Cu3ZnO4 in P2/c | r²SCAN | calculated minimum direct energy gap 1.02 eV
Li2CuFeO4 in I-4m2 | r²SCAN+U | E_form -1.63 eV per atom
Mn2Sc2O7 in Fd-3m | LDA+U | spin-spiral twist rate from the generalised Bloch theorem 0 ° per nm
CuCoIn2Se5 in P1 | r²SCAN+rVV10 | volume per atom 23.6 Å³ per atom
Cs12TiPb5Sn3S4 in P1 | HSE | calculated minimum direct energy gap 1.29 eV
K6Os3Nb3O12(BO3)4 in C2/m | r²SCAN | volume per atom 12.8 Å³ per atom
GeTeSe in Cc | r²SCAN+rVV10 | E_form -0.15 eV per atom
In2B3 in C2/m | r²SCAN | calculated density 5.53 g cm⁻³
ordered PbZr0.5Ti0.5O3 in P4mm | r²SCAN+rVV10 | net magnetization 0.00 μB/atom
LaMn2B6 in Immm, double counting: fixed, bands: r2scan, kelvin: 600 | r²SCAN+DMFT at 600 K with a fixed double counting, paramagnetic | calculated paramagnetic-phase band gap from dynamical mean-field theory 0.0 eV
Li2Ba2B15 in P4/mmm | r²SCAN | calculated density 3.84 g cm⁻³ | decomposition energy (negative if stable) 18 meV per atom | cohesion energy 5.69 eV per atom | total density of states (TDOS) at EF 0.06 per eV per atom
LaPtNbO6 in Pna2_1 | r²SCAN | volume per atom 12.9 Å³ per atom
SnSiSe3 in Ibam | HSE | calculated minimum direct energy gap 0.57 eV | calculated electronic band gap Eg with SOC included 0.36 eV
MoFe3Au3ZnSn in P4mm | r²SCAN | volume per atom 16.1 Å³ per atom
HfZn3 (021) in Cmcm | r²SCAN | surface energy σ 1.66 J/m²
Mg3NbFeCo in F-43m | r²SCAN | net magnetization 0.17 μB/atom
NiTi3N4 (103) in P2_1/m | r²SCAN | surface energy σ 1.36 J/m²
In33As28S7 in R3 | r²SCAN+rVV10 | modulus of elasticity in shear 23 GPa | elastic modulus 60 GPa
ordered Ba0.5Ca0.5S in R-3m | r²SCAN | net magnetization 0.00 μB/atom
NbCo3P2 in P2_1/m | r²SCAN+rVV10 | calculated density 7.94 g cm⁻³ | decomposition energy (negative if stable) 56 meV per atom | cohesion energy 5.45 eV per atom | total density of states (TDOS) at EF 0.42 per eV per atom
Ca3Zr4As3 in Cmcm | r²SCAN | volume per atom 23.5 Å³ per atom
ScHf7NiPd9Sn8 in R3m, double counting: fixed, bands: r2scan, kelvin: 600 | r²SCAN+DMFT at 600 K with a fixed double counting | DMFT magnetic-ion character of the band-edge states (lesser of the two edge values, 0 if there is no gap or a broad band defines it) 0.00 %
Pt2NiIn in I4/mmm | r²SCAN | net magnetization 0.00 μB/atom
HfFeP in Pnma | r²SCAN | B0 171 GPa